Calculated properties

compound, space group, method, remark, formation energy from the elements [eV per atom], measured
In4PBiSb2, No. 160, LDA, doubtful: it includes the strain energy of another functional's geometry, -0.02, -
NbPt2S3Se3, No. 8, r²SCAN+D3(BJ)-ATM+SOC, doubtful: it includes the strain energy of another functional's geometry, -0.61, -
Sc4As3Te, No. 65, MS0, doubtful: it includes the strain energy of another functional's geometry, -1.42, -
TiWNi2Zn2, No. 164, SevenNet-0 (machine-learned potential), -, -0.14, -
Li4HfPtO6, No. 5, SevenNet-l3i5 (machine-learned potential), -, -2.06, -
SrCa2O3, No. 164, LDA, doubtful: it includes the strain energy of another functional's geometry, -3.23, -
LaPd4Zn, No. 65, PBEsol, -, -0.70, -
AlIn3O4F4, No. 156, r²SCAN, -, -2.41, -
TiAlCu2, No. 129, PBEsol, -, -0.21, -
ZrPdNiAl, No. 216, r²SCAN, -, -0.69, -
TaAlCu4, F-43m, PBEsol, -, 0.04, -
Sr2LuPO6, No. 225, r²SCAN+D3(BJ)-ATM, doubtful: it includes the strain energy of another functional's geometry, -3.15, -
Sn2HfSiS2Se6, No. 8, rVV10, -, -0.53, -
ordered HgTe0.75Se0.25, No. 215, PBEsol+D3(BJ), -, -0.07, -
CaY2O4, No. 227, HSE06, doubtful: it includes the strain energy of another functional's geometry, -3.49, -
Pb3S2Br2, No. 12, AM05, doubtful: it includes the strain energy of another functional's geometry, -0.69, -
La2Y3LiS8, No. 1, HSE06, -, -2.23, -
Cd2HfO4, No. 12, PBEsol, -, -2.04, -
Hf2Ti2C3, I4/mmm, BEEF-vdW, doubtful: it includes the strain energy of another functional's geometry, -0.76, -
InGa3As3N, No. 6, r²SCAN+rVV10, -, -0.34, -
InGaNSb, No. 31, HSE06, doubtful: it includes the strain energy of another functional's geometry, -0.05, -
TaRh2Zn, No. 139, RPA@r²SCAN, -, -0.62, -
ordered LaGa0.5Al0.5, No. 160, r²SCAN-L, doubtful: it includes the strain energy of another functional's geometry, -0.39, -
RbCN, No. 59, vdW-DF-cx, -, -0.40, RbCN (Fm-3m): formation enthalpy = -117 kJ/mol (298.15 K)